TiN(100) on top of InGaO₃(11-20) by r2SCAN+rVV10 (remark: this method failed a lab check: work of separation) → work of separation (WoS) 1.89 J m⁻²
Tl(10-11) on top of hexagonal Si₃N₄(10-10) by r2SCAN+rVV10 (remark: this method failed a lab check: work of separation) → work of separation (WoS) 1.27 J m⁻²
PbS(100) on top of CaPdF₆(11-20) by r2SCAN+rVV10 → work of separation (WoS) 1.04 J m⁻², shortest film–substrate distance 2.23 Å, interface dipole (ID) -2.45 eV
Rh2Si on SiGe(001) by DFT (r2SCAN) → interfacial energy 0.490 J m⁻²